Simulation summary

Crystal & System & Method & Transition-state interatomic distance of the Ge–Ge bond made in the reaction [Å] & TS distance between the Ge and Sn atoms that become bonded [Å] & TS bond length of the Ge–Ge bond that is cleaved [Å] & Lower bound on the imaginary frequency of the transition state [cm⁻¹] \\
\hline
hydrogen-passivated (2×1) reconstruction of the germanium (001) surface, outside the reaction site & reaction Ge2H6(g) → GeH3* + GeH3* (dissociative adsorption; GeH3 goes to the Ge atom and GeH3 to the Sn atom) at neighbouring atoms of two dimers in one row (bare Ge and bare Sn), 2.56 nm² supercell & r²SCAN+rVV10 & 2.76 & 3.09 & 2.62 & 127 \\